First-principles data

Formula, Case, Theory, Result
first transition state in the aqueous cleavage of the Sn-O bond of Sn(CH3)(OH)2-OSn(OH)2CH3 (a cluster model of a tin-oxo resist) by oxalic acid, "3 further explicit waters, etchant at 1 mol/L, a path on which the metal first binds the new group; at this point: Sn-O forms", B3LYP-D4/C-PCM, "distance between the central Sn and the leaving O 2.092 Å; abs(ν_imag) 57 cm⁻¹; forming Sn–O bond distance 2.557 Å; ∠(forming bond, bond to LG) 66 °"
the third transition state in the aqueous cleavage of the Sn-O bond of Sn(OH)3-OSn(OH)3 (a cluster model of SnO2) by HF2⁻, "2 further explicit waters, etchant at 1 mol/L, a path on which the metal first binds the new group; at this point: Sn-O breaks", B3LYP-D4/C-PCM, distance between the central Sn and the leaving O 3.118 Å; abs(ν_imag) 59 cm⁻¹
first transition state in the aqueous cleavage of the Sn-O bond of Sn(CH3)(OH)2-OSn(OH)2CH3 (a cluster model of a tin-oxo resist) by H2O2 (keeping its O-O bond), "3 further explicit waters, etchant at 1 mol/L, a path on which the metal first binds the new group; at this point: Sn-O forms", B3LYP-D4/C-PCM, "distance between the central Sn and the leaving O 2.185 Å; abs(ν_imag) 44 cm⁻¹; forming Sn–O bond distance 3.261 Å; ∠(forming bond, bond to LG) 74 °"